First-principles data

Calculations on a two-dimensional crystal of BiSbTe3 with r2SCAN+rVV10 yield an electron affinity (EA) of 4.23 eV.

Calculations on a two-dimensional crystal of aluminium monoselenide (AlSe) (-2% in-plane biaxial strain) with HSE06@PBE yield an electron affinity (EA) of 3.56 eV.

Calculations on a sheet of CeNI with HSE06 yield an electron affinity (EA) of 4.20 eV.

Calculations on a two-dimensional crystal of Sn4Se3Te with LDA yield an electron affinity (EA) of 3.78 eV.

With PBEsol, we obtain for a two-dimensional crystal of MoSSe (remark: doubtful) an electron affinity (EA) of 4.32 eV.

Calculations on a two-dimensional crystal of GeBiSbSe4 with r2SCAN (remark: doubtful) yield an electron affinity (EA) of 5.61 eV.

With PBEsol, we obtain for a sheet of SnZnSe2 (+2.4% biaxial strain in its plane) (remark: doubtful) an electron affinity (EA) of 4.31 eV.

With r2SCAN-L, we obtain for a two-dimensional crystal of Sn2SeTe (-1.2% in-plane biaxial strain) an electron affinity (EA) of 3.40 eV.